freestanding ($\bar{1}$11)-oriented monoclinic Hf$_{0.5}$Zr$_{0.5}$O$_{2}$ (P21/c) thin film with a thickness of 6 cation layers, Hf and Zr in alternate planes, with 2 H2O taken up on each face, doped with 1 Sr for Hf and 1 O vacancy per 44 Å² cell, dopants in the outermost cation layer at the face with the higher vacuum level before doping by PBEsol on r2SCAN+rVV10 geometries (remark: not checked against measurements) -> solution energy E$_{sol}$ referenced to NaCl-type SrO and monoclinic HfO$_{2}$ -0.474 eV per Sr
unsupported (001) nanosheet comprising 6 cationic layers of antipolar Pbca-ZrO$_{2}$, indexed on a 10.1 × 5.3 × 5.1 Å cell, bare, doped with 1 Sr for Zr and 1 O vacancy per 53 Å² cell, dopants in the second cation layer by one-shot HSE06 on r2SCAN+rVV10 orbitals and geometries (remark: not checked against measurements; includes a lasting rearrangement of the host) -> solution energy E$_{sol}$ referenced to NaCl-type SrO and monoclinic ZrO$_{2}$ -0.660 eV per Sr